DFT results

Fe2PtPd in P2/m by DFT (PBEsol) -> density of electronic states g(E) within roughly 0.4 eV on either side of the Fermi level 0.757 states/eV per atom, spin polarization near the Fermi level -41.41 %, highest spin moment of any atom 2.929 μB
BaGa in P63/mmc, Ga_{i}^{0}, barium-rich, 24 atoms/cell by HSE06 hybrid DFT (remark: doubtful: it includes the strain energy of another functional's geometry) -> defect formation enthalpy ΔHf 0.47 eV